Calculated properties

When HfW2VO8 (P-4m2) (on the lattice of HfTi2VO8) is calculated with r2SCAN, the net magnetization is 0.15 μ_B/atom.

When CaRuO₃ (Pm3̄m) (on the lattice of CaSnO3) is calculated with rSCAN, the net magnetization is 0.50 μ_B/atom.

When FeCo3PdNi3 (P-4m2) is calculated with WC, the net magnetization is 1.22 μ_B/atom.

When CoNi₃Mn₄O₁₂ (C2/m) is calculated with r2SCAN, the net magnetization is 0.15 μ_B/atom.

When CaMnBi2 (P4/nmm) (+3% shear strain between [110] and [001]) is calculated with PBE (remark: not the ground state), the net magnetization is 0.93 μ_B/atom.

We ran PBE+U on K₃Cr₂Co₂O₈ (Pmmn) and found that its net magnetization is 0.00 μ_B/atom.

When Ba₂TiMoS₆ (P3̄m1) is calculated with r2SCAN, the net magnetization is 0.08 μ_B/atom.

We ran PBE+U on V₃MnP₄O₁₆ (Pm) and found that its net magnetization is 0.42 μ_B/atom.